Computed values

| formula | space group | functional | remark | excess enthalpy over a mechanical mixture of I41/a ScAg2O4 and I41/a LuAg2O4 [meV atom⁻¹] |
|---|---|---|---|---|
| LuScAg4O8 | I-4 | optB88-vdW | doubtful: it includes the strain energy of another functional's geometry | 2.129 |